vacancy-ordered double perovskite cesium tin(IV) iodide was studied in r2SCAN with spin-orbit coupling, where its valence-band-edge spin splitting calculated with r²SCAN equals 0.000 meV, its valence-band-edge Rashba constant calculated with r²SCAN equals 0.00 eV Å, its CB-edge spin splitting Δ$_{c}$ from r2SCAN equals 0.000 meV, its Rashba coupling strength α$_{R}$ at the bottom of the conduction band in r2SCAN equals 0.00 eV Å and its r2SCAN VBM valley splitting equals 0.000 meV.

Within r2SCAN with spin-orbit coupling, BiSeI (space group Pnma) is found to have a valence-band-edge spin splitting calculated with r²SCAN of 0.000 meV, a valence-band-edge Rashba constant calculated with r²SCAN of 0.00 eV Å, a CB-edge spin splitting Δ$_{c}$ from r2SCAN of 0.000 meV, a Rashba coupling strength α$_{R}$ at the bottom of the conduction band in r2SCAN of 0.00 eV Å and a r2SCAN VBM valley splitting of 0.000 meV.

Within r2SCAN with spin-orbit coupling, AgPbSF (space group P4bm) is found to have a valence-band-edge spin splitting calculated with r²SCAN of 13 meV, a CB-edge spin splitting Δ$_{c}$ from r2SCAN of 75 meV, a Rashba coupling strength α$_{R}$ at the bottom of the conduction band in r2SCAN of 0.66 eV Å, a fraction of the CBM spin texture along a single axis (r2SCAN) of 50 % and an overall uniaxial spin fraction at the conduction band minimum in r²SCAN of 50 %.

Within r2SCAN with spin-orbit coupling, ordered In$_{0.5}$Al$_{0.5}$F$_{2}$ (space group P4/mbm) is found to have a valence-band-edge spin splitting calculated with r²SCAN of 0.000 meV, a valence-band-edge Rashba constant calculated with r²SCAN of 0.00 eV Å, a CB-edge spin splitting Δ$_{c}$ from r2SCAN of 0.000 meV, a Rashba coupling strength α$_{R}$ at the bottom of the conduction band in r2SCAN of 0.00 eV Å and a r2SCAN VBM valley splitting of 0.000 meV.

thallium tetrachlorogallate (TlGaCl$_{4}$) (space group I4$_{1}$/a) was studied in r2SCAN with spin-orbit coupling, where its valence-band-edge spin splitting calculated with r²SCAN equals 0.000 meV, its valence-band-edge Rashba constant calculated with r²SCAN equals 0.00 eV Å, its CB-edge spin splitting Δ$_{c}$ from r2SCAN equals 0.000 meV, its Rashba coupling strength α$_{R}$ at the bottom of the conduction band in r2SCAN equals 0.00 eV Å and its r2SCAN VBM valley splitting equals 0.000 meV.